Calculated properties

HISS gives an O vacancy with added NH near the interface of amorphous HfO2 on amorphous In2O3 (6.5 Å into the a-In2O3 from interface 1) (remark: one site in one model; not checked against measurements) a binding energy with respect to a gas-phase NH radical, positive when bound, with charge q = 0 before and after of 4.98 eV. HSE06 gives the NH-decorated oxygen vacancy close to the a-SiO2/a-InGaZnO4 interface in model 2 (1.3 Å into the a-InGaZnO4 from interface 2) (remark: one site in one model; a lower structure may be missing; not checked against measurements) an E_bind relative to a free NH radical (Fermi energy at the CBM of amorphous InGaZnO4, positive for exothermic binding) of 3.90 eV. HISS predicts that an O vacancy with added NH near the interface of amorphous Al2O3 on amorphous InGaZnO4 (0.7 Å into the a-InGaZnO4 from interface 2) (remark: one site in one model; a lower structure may be missing; the passivant doesn't stay bonded at the defect; includes a wider rearrangement of the stack; an unsure charge correction; not checked against measurements) has an energy cost of removing the bound NH as a free radical when εF lies at the valence band maximum (VBM) of amorphous InGaZnO4 of 4.50 eV.